First-principles data

Formula	Space group	Case	Method	Remark	ΔEf [eV]
Sc2MnPt9	P4/mmm	neutral Mn-on-Pt antisite (site 1 of 4), 24-atom cell, from the pure elements	r2SCAN meta-GGA	-	-0.44
Ba₄SrSn₃O₁₂	Im3̄m	neutral vacant oxygen site (Va_O) (next to 1 Sn), 40 atoms per supercell, pure elements as reference	r2SCAN meta-GGA	-	-0.29
MgLa₁₂Al₃	P4/mmm	neutral vacant lanthanum site (Va_La) (site 4 of 5), 32 atoms per supercell, pure elements as reference	HSE06 hybrid DFT	doubtful: it includes the strain energy of another functional's geometry	1.27
Y₅S₆	C2/m	neutral hydrogen at an interstitial site (Hᵢ), 33-atom supercell, S-rich conditions	r2SCAN+SOC	doubtful: it includes the strain energy of another functional's geometry	0.26
UGa3	Pm-3m	neutral B interstitial, 32-atom cell, U-rich	DFT-LDA	-	1.21
BaLa₂FeS₅	I4/mcm	neutral vacant lanthanum site (Va_La), 36 atoms per supercell, pure elements as reference	vdW-DF2	doubtful: it includes the strain energy of another functional's geometry	5.18
FrLiPo	P4/nmm	neutral vacant francium site (Va_Fr), 24 atoms per supercell, pure elements as reference	HSE06 hybrid DFT	doubtful: it includes the strain energy of another functional's geometry	2.53
Sr₃Ga₃N₅	P1̄	neutral vacant strontium site (Va_Sr) (site 3 of 3), 44 atoms per supercell, pure elements as reference	TM	doubtful: it includes the strain energy of another functional's geometry	5.02
Pd₃Sb₂S₂	I2₁3	neutral vacant sulfur site (Va_S), 28 atoms per supercell, pure elements as reference	r2SCAN meta-GGA	doubtful: the cells may differ in a second way, such as a distortion that only some of them made, so their differences needn't come from the stated change	0.98
Sr₂AuBi	P4/mmm	neutral interstitial gold (Auᵢ), 32 atoms per supercell, pure elements as reference	GAM	doubtful: it includes the strain energy of another functional's geometry	0.63
Sc3Te4	Cmmm	neutral Sc vacancy (site 2 of 2), 28-atom cell, Sc-rich	MACE-MPA-0 (machine-learned potential)	-	1.57
Cd₈SeTe₇	R3m	neutral vacant tellurium site (Va_Te) (site 4 of 7), 48 atoms per supercell, pure elements as reference	HSE06 hybrid DFT	-	2.96
Sr₃RhIn₃Sn₂	P31m	neutral vacant indium site (Va_In), 27 atoms per supercell, pure elements as reference	r2SCAN meta-GGA	-	1.47
SiSn	Fmmm	neutral hydrogen at an interstitial site (Hᵢ), 32-atom supercell, Sn-rich conditions	DFT (PBEsol)	-	0.34
La₂Cu₃Al	P6₃/mmc	neutral antisite copper on the aluminum sublattice (Cu_Al), 36 atoms per supercell, pure elements as reference	BEEF-vdW	doubtful: it includes the strain energy of another functional's geometry	0.85
Sc₃InAl₃N₇	Cm	neutral vacant aluminum site (Va_Al) (site 3 of 3), 42 atoms per supercell, pure elements as reference	r2SCAN+D3(BJ)	-	8.31
Ba3Hf2MnO9	P-3m1	neutral Cu interstitial, 30-atom cell, from the pure elements	HSE06 hybrid DFT	doubtful: it includes the strain energy of another functional's geometry	3.59
TaVIr₂Ge₂	Pm	neutral antisite iridium on the tantalum sublattice (Ir_Ta) (site 2 of 4), 48 atoms per supercell, pure elements as reference	r2SCAN+D3(BJ)-ATM	doubtful: it includes the strain energy of another functional's geometry	2.80
Ba₇Ca	Fm3̄m	neutral vacant barium site (Va_Ba) (next to 10 Ba and 2 Ca), 32-atom supercell, Ba-rich conditions	r2SCAN+SOC	doubtful: it includes the strain energy of another functional's geometry	1.03
BaCa₃Al₈	Cm	neutral vacant aluminum site (Va_Al) (site 1 of 6), 36 atoms per supercell, pure elements as reference	MACE-MPA-0 (machine-learned potential)	-	1.03
In4NAs3	P-4m2	neutral N interstitial, 32-atom cell, from the pure elements	BEEF-vdW	doubtful: it includes the strain energy of another functional's geometry	1.16
ScAlN₂	Pmm2	neutral vacant aluminum site (Va_Al) (site 1 of 3), 48 atoms per supercell, pure elements as reference	HSE06 hybrid DFT	doubtful: it includes the strain energy of another functional's geometry	9.04
Ga₃Al₃P₄Sb₂	Cm	neutral interstitial gallium (Gaᵢ), 36 atoms per supercell, pure elements as reference	DFT-LDA	doubtful: it includes the strain energy of another functional's geometry	2.39
BaSi2	P4332	neutral Ba vacancy, 48-atom cell, Ba-rich	r2SCAN meta-GGA	-	3.12
Pt₅PdTe₁₂	C2/m	neutral vacant platinum site (Va_Pt) (site 2 of 3), 36 atoms per supercell, pure elements as reference	r2SCAN meta-GGA	doubtful: it includes the strain energy of another functional's geometry	2.34
Mo₃ReS₆Te₂	Pmm2	neutral interstitial tellurium (Teᵢ), 24 atoms per supercell, pure elements as reference	DFT-LDA	doubtful: it includes the strain energy of another functional's geometry	2.72
CaNi₂Ga₂	I4/mmm	neutral vacant nickel site (Va_Ni), 25 atoms per supercell, pure elements as reference	BEEF-vdW	doubtful: it includes the strain energy of another functional's geometry	0.80
Ga₅Al₃Sb₈	Amm2	neutral antisite gallium on the antimony sublattice (Ga_Sb) (site 3 of 5), 32 atoms per supercell, pure elements as reference	PET-OMAD-S (machine-learned potential)	-	1.68
Pd₂CuSn	P4/mmm	neutral antisite tin on the copper sublattice (Sn_Cu), 32 atoms per supercell, pure elements as reference	OFR2	doubtful: it includes the strain energy of another functional's geometry	0.73
In₄Al₃As₄Sb₃	R3m	neutral vacant arsenic site (Va_As) (site 1 of 4), 42 atoms per supercell, pure elements as reference	mBEEF	doubtful: it includes the strain energy of another functional's geometry	2.46
SrPb₂Ti₃O₉	Pm	neutral vacant lead site (Va_Pb) (site 1 of 2), 30 atoms per supercell, pure elements as reference	r2SCAN+rVV10	-	4.70
Ga3Al2As3Sb2	Imm2	neutral As interstitial, 30-atom cell, from the pure elements	DFT (PBEsol)	-	2.40